formula; symmetry; system; functional; remark; result
monoclinic As2Se3; -; Ge-on-As substitution, 4e Wyckoff site, 3 Se neighbours, mean distance 2.42 Å; r2SCAN+rVV10 with HSE06 band edges; "a charge may not be stable; this method missed its lab check on levels"; "zero-phonon energy for electron capture at a centre of charge 0 1.24 eV; Franck-Condon shift dFC for capture of an electron by a center of charge 0 0.49 eV; average phonon energy ⟨ħω⟩ for electron trapping at a defect of charge 0 18 meV; lower bound on the Huang–Rhys factor S for electron capture in charge state 0 26.9; classical electron capture barrier ΔEb (initial charge 0) 0.29 eV; PL FWHM (300 K, electron capture, initial charge 0) 0.38 eV"
rhombohedral MoS2; -; interstitial Cr atom; HSE06; "a lower state may be missing; a less sure level; this method missed its lab check on levels"; "zero-phonon energy for electron capture at a centre of charge +2 1.00 eV; Franck-Condon shift dFC for capture of an electron by a center of charge +2 0.05 eV; photoluminescence peak energy for radiative recombination of a conduction-band electron with the defect in charge state +2 0.95 eV; PL FWHM (300 K, electron capture, initial charge +2) 0.12 eV"
C; Fd-3m; O on C's site; HSE06; -; "zero-phonon energy for electron capture at a centre of charge +1 3.28 eV; Franck-Condon shift dFC for capture of an electron by a center of charge +1 0.86 eV; average phonon energy ⟨ħω⟩ for electron trapping at a defect of charge +1 37 meV; lower bound on the Huang–Rhys factor S for electron capture in charge state +1 23.6; classical electron capture barrier ΔEb (initial charge +1) 1.69 eV; photoluminescence peak energy for radiative recombination of a conduction-band electron with the defect in charge state +1 2.42 eV"
cubic BN; F-43m; C-on-N substitution; HSE06; not checked against measurements; "zero-phonon energy for electron capture at a centre of charge 0 4.73 eV; Franck-Condon shift dFC for capture of an electron by a center of charge 0 0.70 eV; average phonon energy ⟨ħω⟩ for electron trapping at a defect of charge 0 138 meV; lower bound on the Huang–Rhys factor S for electron capture in charge state 0 5.0; classical electron capture barrier ΔEb (initial charge 0) 5.85 eV; photoluminescence peak energy for radiative recombination of a conduction-band electron with the defect in charge state 0 4.03 eV"